(2×1) Si(001) with H termination everywhere else, band of the rock of SiH3 bonded to Si (2 modes per cell) at the reacting site after the step Si2H6(g) → Si2H5* + H* (at the two atoms of one dimer (bare Si and bare Ge)), supercell cross-section 2.4 nm²
functional: r2SCAN+rVV10
remark: not checked against measurements; this method's intensities are noisy on Si and Ge, and weak ones by twofold or more; the product may have lower forms
infrared band strength per cell for out-of-plane polarisation: 9.7 km/mol

OH-terminated α-cristobalite SiO2(101) with 4.9 single Si-OH groups per nm², band of the Si-O stretch of O bonded to Hf and Si (mixed with the Hf-O stretch of O bonded to Hf and Si; motion of the slab's own bonds; one mode per cell) at the reacting site after the step O-Hf(C5H5)(NMe2)2* → O-HfH(C5H5)(NMe2)* + MeN=CH2 (earlier: HfCp(NMe2)3 binds at O-H and loses NMe2 as HNMe2), supercell cross-section 1.6 nm²
functional: PBEsol
remark: not checked against measurements; the product may have lower forms
infrared band strength per cell for out-of-plane polarisation: 380 km/mol